Calculated properties

Task: estimate the HISS result for Ti3WCo2 [P4/mmm].
Answer: volume 14 Å³/atom

Task: estimate the DFT (PBEsol) result for tetragonal YCu3P [#107].
Answer: resistivity times mean free path, ρλ (in the basal plane) 14.54 10⁻¹⁶ Ω m², resistivity times mean free path, ρλ (along c) 9.756 10⁻¹⁶ Ω m², Poisson's ratio (Hill average) 0.329, longitudinal speed of sound in a polycrystal 5.317 km/s, transverse speed of sound in a polycrystal 2.687 km/s and elastic Debye temperature 364.9 K

Task: estimate the DFT (r2SCAN) result for Rb2PdF3Br [Amm2].
Answer: calculated band gap 1.7 eV

Task: estimate the DFT (LDA) result for triclinic LuZn2SbSO5 [#1].
Answer: mean electron effective mass 0.24 m_e

Q: What does DFT (LDA) give for MoWO4 [P4/mmm] (remark: doubtful: a missing or small moment may come from starting with too little spin, or none)?
A: The net magnetic moment is 0.3 μB/atom.

Q: What does DFT (r2SCAN) give for antiperovskite Co3MgC [#221] (remark: doubtful: the cell isn't fully relaxed)?
A: The formation energy is 0.0 eV/atom.

Q: What does HSE06+BSE give for Ca2CN2O [R-3m]?
A: The binding energy of the lowest direct exciton is 1.057 eV, the energy of the lowest bright exciton is 4.454 eV and the refractive index at 589 nm with excitons is 1.919.

Task: estimate the DFT (LDA) result for rhombohedral Cd2Zn2S3Se [#160].
Answer: lowest optical phonon at the zone centre (negative if imaginary) 35.14 cm⁻¹